DFT results

[r2SCAN+D4] Sb4Te3 in R-3m: net moment = 0.00 μB/atom
[r2SCAN] hexagonal Eu₂IrGa₃ in P6₃/mmc (remark: the magnetic order is undecided): net moment = 0.00 μB/atom
[r2SCAN] triclinic Pr₂Mo₄O₁₅ in P1̄ (remark: 4f moments left out): net moment = 0.00 μB/atom
[r2SCAN] cubic CaZn₃Pt₄O₁₂ in Im3̄: net moment = 0.00 μB/atom